Simulation summary

| Formula | Method | Energy above the quartz form [kJ/mol per T] |
|---|---|---|
| CAN-SiO$_{2}$ (480 K, 6 bar) | PBE-D3(BJ) | 10.4 |